At the HSEsol level, the rhombohedral Eu2PBr (10-10) surface (space group R-3m) (7.3 Å film) shows a largest spin moment on one atom of 6.989 μB.
According to DFT-PBEsol, Co substituting for Nb in L12 NbRu3 (space group Pm-3m) (1 in 8) (remark: doubtful) has a net spin moment of the cell of 0.655 μB.
According to DFT-PBEsol, a S-on-P substitution (S_P) in hexagonal MgNiP (space group P6_3/mmc) (1 in 8) has a substitution energy of -0.5 eV.
At the hybrid DFT (HSE06) level, monoclinic Mo4S2Te3Se3 (space group Pm) (remark: doubtful: it includes the strain energy of another functional's geometry) shows an energy of mixing from Mo2STe3 and Mo2SSe3 in the Pmn21 structure of 19.52 meV/atom.